Computed values

HISS run on FePt2Cd in P4/mmm finished: net magnetization = 0.97 μ_B/atom
GGA-PBEsol run on orthorhombic Ru₅Ga in Cmmm (remark: doubtful) finished: lattice constant b = 11.54 Å
PET-OMat-S+D3(BJ) (machine-learned potential) run on tetragonal KAg₂PSe₄ in I4̄2m finished: E_f = -0.36 eV per atom
HSE run on orthorhombic Ag₂MgGeS₂Se₂ in Fmm2 finished: mean atomic volume = 24.2 Å³/atom